1. bare (110)-oriented molybdenum surface, surface Mo atom (bonded to 10 Mo, and to O and Mo of the adsorbate; level with the adsorbate-free surface's top heavy atom; one of 3 alike) beside the adsorbed product of the step MoO2Cl* → MoO2* + Cl* (earlier: MoO2Cl2 dissociates at its bond to Cl), 0.89 nm⁻² coverage: PBEsol ΔSCF on r2SCAN+rVV10 geometries (remark: its lab check passed, but had no case like this; the product may have lower forms) Mo 3d5/2 XPS peak position on a Fermi-referenced binding-energy scale calibrated with one measured line 227.83 eV, Mo 3d5/2 core-level shift with respect to the substrate line -0.07 eV